Calculated properties

the gas-phase oxygen transfer Ru(CH3)Cp(CO) + N2O → RuO(CH3)Cp(CO) + N2 by transition-state theory with Eckart tunneling on ωB97M-V//ωB97X-D3(BJ) (remark: this method missed its lab check on rates; spin-contaminated; needs a change of spin, so may be far slower; a far lower saddle may exist) => log10 of the reaction probability per collision (100 °C, singlet path, high-pressure limit) -13.0, log10 of the reaction probability per collision (200 °C, singlet path, high-pressure limit) -11.3, log10 of the reaction probability per collision (300 °C, singlet path, high-pressure limit) -10.1, log10 of the reaction probability per collision (400 °C, singlet path, high-pressure limit) -9.3
the gas-phase ligand exchange MoO2(acac)2 + SiH2Cl2 → MoO2(acac)Cl + SiH2ClOC(CH3)(CHC(CH3)(O)), acac: acetylacetonate by transition-state theory with Eckart tunneling on ωB97M-V//ωB97X-D3(BJ) (remark: not checked against measurements; part of the path wasn't followed, so the barrier may be higher) => log10 of the reaction probability per collision (100 °C, high-pressure limit) -18.4, log10 of the reaction probability per collision (200 °C, high-pressure limit) -15.9, log10 of the reaction probability per collision (300 °C, high-pressure limit) -14.3, log10 of the reaction probability per collision (400 °C, high-pressure limit) -13.1